With r²SCAN+rVV10, we obtain for Sc in place of Al at the 180° domain wall on (21-30) in wurtzite AlN (an IDB* with a kink every 2½ cells, whose step moves those kinks, charge 0, one defect per 123 Å² of wall) (remark: not checked against measurements) an E_a for the wall step through the defect, easier direction of 1.288 eV, an activation energy for the domain wall to step through the defect (harder direction) of 1.297 eV, an overall migration barrier of the domain wall past the defect in the easier direction of 1.618 eV, a largest overall uphill energy for the domain wall to get past the defect, harder of the two directions of 1.685 eV and an intrinsic domain-wall motion barrier (no defect) for the same wall area of 1.518 eV. Calculations on the reaction Ru(CH2CHCHCH2)(CO)2* → Ru(CO)2* + CH2CHCHCH2* on Ru(0001) with r²SCAN+rVV10//rev-vdW-DF2 (remark: this method puts whole depositions too far uphill) yield a reaction energy at infinite separation of the adsorbed species of -0.52 eV. Calculations on LuGa3 (space group Pm-3m) (r2SCAN structure) with HSE06 + Boltzmann transport with a constant mean free path (remark: the same calculation in r2SCAN missed its lab check) yield an effective carrier density derived from the magnitude of the averaged Hall coefficient at 295 K of 18.2 ×10²² cm⁻³ and a Hall mobility at 295 K divided by the mean free path in nm of 0.377 cm²/(V s). Calculations on C at the O position paired with a missing O atom (C_O–V_O) in beta-gallium(III) oxide (charge +1, spin 1/2, on the O site with 3 Ga at a mean 1.91 Å and the O site with 4 Ga at a mean 2.01 Å, about Cs symmetry, nucleus: Ga with 4 O at 1.79 to 2.04 Å, part of the defect, 4.96 Å from the atom with the most spin) with HSE06 (remark: this charge is never the stable one; the isotropic part lacks core polarization) yield a ⁶⁹Ga isotropic hyperfine coupling of 0.08 MHz and an axial hyperfine coupling constant b of ⁶⁹Ga (with A∥ = a + 2b) of 0.14 MHz. Calculations on a free-standing (110) film of 8 cation layers cut from cubic (fluorite, Fm-3m) CeO2 (with 2 × (O replaced by 2 F) on each face per 42 Å² cell) with r²SCAN+rVV10 (remark: not checked against measurements) yield a longitudinal surface stress along the 5.43 Å edge of the surface cell (negative if compressive) of -0.86 N/m, a surface stress perpendicular to the 5.43 Å cell edge (tensile positive) of -0.01 N/m and a shear surface stress along the 5.43 Å cell edge (absolute value) of 0.01 N/m. Calculations on the reaction [C2H3O2]* + MoO2Cl2 → Cl* + [C2H3O2]MoO2Cl at a full inhibitor layer of acetic acid (bound by AcOH + OH* → C2H3O2* + H2O; 3.4 per nm²), less one molecule per cell, on amorphous SiO2 with 4.1 OH per nm² (1.45 nm² cell, gas at 10 Pa) with transition-state theory on optB88-vdW//r²SCAN+rVV10 (remark: not checked against measurements; one patch of a glass that a learned potential made; the slab has a lower form; with estimated vibrations) yield a log10[k(400 °C)/s⁻¹] for the adsorbed precursor state reacting of 2.1. Calculations on gaseous IrCl(OH) (name: chloro(hydroxo)iridium) with CCSD(T)//ωB97X-D3(BJ) (remark: not checked against measurements) yield an electron affinity (vertical) of 2.38 eV, an adiabatic EA of 2.58 eV and an anion VDE of 2.69 eV. With PBEsol, we obtain for Heusler AlZrCu2 (space group Fm-3m, cubic) (crystal structure from r2SCAN) a specific Sharvin conductance, (001) plane of 0.574 ×10¹⁵ S/m², a specific Sharvin conductance, (110) plane of 0.609 ×10¹⁵ S/m² and a specific Sharvin conductance, (111) plane of 0.646 ×10¹⁵ S/m².